Computed values

| compound | symmetry | system | functional | remark | result | experimental value |
|---|---|---|---|---|---|---|
| Ta3CoB4 | Pmmm | - | r2SCAN | - | largest atomic moment 1.63 μB; magnetisation 0.00 T; size of the spin polarisation at Fermi level 0.00 %; lead of parallel spins over the best other order -5 meV per magnetic atom | - |
| Gd2O3 | R-3c | - | r2SCAN | - | density 7.87 g/cm³; cohesive energy 6.99 eV/atom | Gd2O3 (Ia-3): density 7630 kg/m³ |
| Ga2IrO6 | P312 | (0001) facet | r2SCAN | - | work function 7.52 eV | - |
| Ti3Nb3CdGa | R3 | - | r2SCAN+rVV10 | - | bulk modulus 143 GPa | - |
| Ga3N2 | P3m1 | - | r2SCAN | - | formation energy -0.49 eV/atom | - |
| BaZrSe2S | Pnma | - | DD-RSH-CAM with spin-orbit coupling | - | computed band gap 1.37 eV | - |
| RbCuCoO2 | P21 | - | r2SCAN+U | - | density 4.23 g/cm³; energy above competing phases 37 meV/atom | - |
| Au2WSiTe5 | P-4m2 | - | r2SCAN+rVV10 | - | density 9.03 g/cm³; energy above competing phases 350 meV/atom; cohesive energy 3.48 eV/atom; states at Fermi level 0.50 per eV per atom | - |
| Co4Pd | I4/m | - | r2SCAN+rVV10 | - | volume 11.6 Å³/atom | - |
| Li7O3 | Pmmn | - | r2SCAN | - | volume 9.5 Å³/atom | - |
| BiSc2O5 | Immm | - | r2SCAN+rVV10 | the magnetic order is undecided | magnetic moment 0.00 μB/atom | - |
| CaLa3Mg5 | Pm | - | r2SCAN | - | magnetic moment 0.00 μB/atom | - |
| La6Cr6O17 | C2 | - | r2SCAN+U | - | volume 12.1 Å³/atom | - |
| Cr2InAs3 | Pmm2 | - | r2SCAN+rVV10 | - | largest atomic moment 2.99 μB; magnetisation 0.00 T; size of the spin polarisation at Fermi level 0.00 %; lead of parallel spins over the best other order -55 meV per magnetic atom | - |
| ZrPt3 | R-3m | - | r2SCAN | - | computed band gap 0.00 eV | - |
| Cu2Ge2MoTe5 | P-1 | - | r2SCAN+rVV10 | - | density 6.61 g/cm³; energy above competing phases 44 meV/atom; cohesive energy 3.61 eV/atom; states at Fermi level 0.20 per eV per atom | - |
| YMnGe | P4/nmm | - | r2SCAN | - | density 5.98 g/cm³; cohesive energy 4.46 eV/atom; states at Fermi level 0.255 per eV per atom | - |
| VPO5 | P-1 | - | r2SCAN | - | bulk modulus 59 GPa | - |
| Tl2PbIn2Te3 | I4cm | - | r2SCAN+rVV10 | - | magnetic moment 0.00 μB/atom | - |
| CoPd5Si3 | Amm2 | - | r2SCAN | the magnetic order is undecided | largest atomic moment 1.62 μB; magnetisation 0.00 T; size of the spin polarisation at Fermi level 0.00 %; lead of parallel spins over the best other order -3.5 meV per magnetic atom | - |
| VPt2Sb3 | P21/m | - | r2SCAN+rVV10 | - | magnetic moment 0.00 μB/atom | - |
| Cs5Li3Al6TiF30 | Cm | start: r²SCAN | derived from DFT (r2SCAN) | - | band gap of the r2SCAN run from which G0W0 starts 4.92 eV | - |
| ZrBe3 | R-3m | - | r2SCAN | - | largest atomic moment 0.46 μB; magnetisation 0.20 T; size of the spin polarisation at Fermi level 22 %; lead of parallel spins over the best other order 19 meV per magnetic atom | - |
| CaW2O6 | Pmn21 | - | r2SCAN+U | - | magnetic moment 0.00 μB/atom | - |